| Formula | Case | Theory | Result |
|---|---|---|---|
| wurtzite polymorph of GaN with P substituting for 8.33 of every 100 anions | σ = 0, Ga48P4N44 supercell | r2SCAN+rVV10 | CN_eff(Ga) 3.8; average length of bonds to Ga 1.965 Å; CN_eff(N) 4.0; average length of bonds to N 1.957 Å; CN_eff(P) 4.0; average length of bonds to P 2.247 Å |
| indium-doped GaN, hexagonal BN-like polymorph with planarity enforced, 16.7% cation-site doping | lattice-matched in plane to wurtzite (0001), biaxially strained by 0%, one SQS supercell (Ga40In8N48) | r2SCAN+rVV10 | CN_eff(Ga) 3.1; average length of bonds to Ga 1.851 Å; CN_eff(In) 3.6; average length of bonds to In 2.069 Å; CN_eff(N) 3.0; average length of bonds to N 1.868 Å |
| B1-phase GaN with Mg occupying 25% and Sn occupying 25% of cation sites | stress-free, Ga24Mg12Sn12N48 SQS supercell, one configuration | r2SCAN+rVV10 | CN_eff(Ga) 5.7; average length of bonds to Ga 2.125 Å; CN_eff(Sn) 5.9; average length of bonds to Sn 2.172 Å; CN_eff(Mg) 5.9; average length of bonds to Mg 2.221 Å |
| B1-phase GaN with Sr occupying 4.17% and Zr occupying 4.17% of cation sites | stress-free, Ga44Sr2Zr2N48 SQS supercell, one configuration | r2SCAN+rVV10 | CN_eff(Ga) 5.7; average length of bonds to Ga 2.112 Å; CN_eff(Zr) 6.0; average length of bonds to Zr 2.201 Å; CN_eff(Sr) 6.0; average length of bonds to Sr 2.387 Å |